bond-breaking step that turns adsorbed SiHI2 into adsorbed SiHI plus iodine adatom on Co/Si-terminated CoSi(100) / harmonic transition-state theory on rev-vdW-DF2 (remark: this method missed its lab check on barriers; a bond is so stretched that an adsorbate may be little more than its pieces) / common logarithm of the rate constant of the back reaction in s⁻¹ per site, at 300 °C and unit coverages: 11.3
amorphous InGaZnO_x (In/Ga/Zn molar ratio 2/2/1), O atom (bonded to 1 In and 2 Ga at 1.82 to 2.13 Å), defect-free, quenched sample 8 / LAK on r²SCAN geometries (remark: such values missed their lab check; a learned potential made the glass) / C_Q(¹⁷O): 4.97 MHz